Within r²SCAN on HSE06 geometries, the complex formed by carbon incorporated on the oxygen sublattice and carbon incorporated on the oxygen sublattice in ordered Hf0.5Zr0.5O2 (Pc) (polar orthorhombic phase, Hf and Zr in alternate (001) planes, charge +1, spin 1/2, on the O site with 2 Hf and 2 Zr at a mean 2.19 Å and the O site with 2 Hf and 2 Zr at a mean 2.19 Å, about C1 symmetry, nucleus: C with 1 C at 1.30 Å, 2 Zr at 2.24 to 2.28 Å and 2 Hf at 2.43 to 2.62 Å, part of the defect and with the most spin) (remark: this charge is never the stable one; in a test radical the isotropic part was over 25% off the all-electron value) is found to have an isotropic HFCC for ¹³C of 16.8 MHz and an anisotropic ¹³C HFC A_aniso (A∥ = A_iso + 2A_aniso) of 25.7 MHz.